BEEF-vdW run on tetradymite-type Hf2PTe2 in R-3m finished: near-Fermi-level density of states (DOS, window half-width ≈ 0.2 eV) = 0.344 states/eV per atom, G_VRH = 21.14 GPa, Young's modulus (Voigt–Reuss–Hill average) = 51.92 GPa, C11 = 116.8 GPa, C12 = 29.79 GPa, C13 = 8.95 GPa
HSE06 hybrid DFT run on AuCuAsO4 in I-4 finished: near-Fermi-level density of states (DOS, window half-width ≈ 0.2 eV) = 0.377 states/eV per atom
r2SCAN meta-GGA run on LaB2C2 in I4/mcm, with the lattice vectors of YB2C2 finished: near-Fermi-level density of states (DOS, window half-width ≈ 0.2 eV) = 0.155 states/eV per atom
DFT (PBEsol) run on CoNi5 in P4/mmm, uniaxially strained by +1.6% along [110], zero transverse strain finished: near-Fermi-level density of states (DOS, window half-width ≈ 0.2 eV) = 1.401 states/eV per atom, spin polarization near the Fermi level = -75.99 %, maximum local spin moment = 1.727 μ_B, ΔE vs. the undeformed cell = 2.727 meV per atom, longitudinal stress in uniaxial tension (+) or compression (−) = 5.005 GPa
OFR2 run on SrPb2Bi in P4/mmm, +1.6% biaxial strain in the (110) plane, other dimensions held (remark: doubtful) finished: near-Fermi-level density of states (DOS, window half-width ≈ 0.2 eV) = 0.582 states/eV per atom
optB86b-vdW+SOC run on TiNiCo5 in P4/mmm finished: near-Fermi-level density of states (DOS, window half-width ≈ 0.2 eV) = 1.362 states/eV per atom, maximum local spin moment = 1.569 μ_B, largest absolute orbital contribution to an atom's magnetic moment = 0.084 μ_B
DFT (PBEsol) run on LaYAgMg in P4mm finished: near-Fermi-level density of states (DOS, window half-width ≈ 0.2 eV) = 1.004 states/eV per atom, average v_F = 2.586 10⁵ m/s, G_VRH = 22.86 GPa, Young's modulus (Voigt–Reuss–Hill average) = 59.56 GPa, C11 = 70.69 GPa, C12 = 47.00 GPa
HISS+SOC run on WMoSi in Pmmn finished: near-Fermi-level density of states (DOS, window half-width ≈ 0.2 eV) = 0.272 states/eV per atom